Simulation summary

- Ge₈S₃Se₄Te (space group P4/mmm): DFT-r2SCAN 589 nm reflectivity 65.87 %, RI at 589 nm 5.274, k at 589 nm 4.737, RI at 193 nm 0.800, k at 193 nm 1.524
- Mg₂LaTaO₆ (space group R3̄), uniaxially strained by +1% along [112̄0]: DFT-r2SCAN (remark: doubtful) harmonic mean of the directional hole effective masses 2.672 m_0